Computed values

Within r2SCAN, cleavage along a (111) plane doped with Mn at Cu sites in Cu [Fm3̄m] (Γ_Mn = 4.52 nm⁻² (1 per 4 primitive 2D cells), cell charge q = 0, cleaved between atomic planes spaced by 2.06 Å) (remark: this method missed its lab check) is found to have a change in relaxed ideal work of fracture per Mn atom (energy at the new surface minus that in the bulk, negative if embrittling) of -0.21 eV and a change in relaxed work of separation ΔW_sep/W_sep,0 relative to the pure crystal of -4.8 %.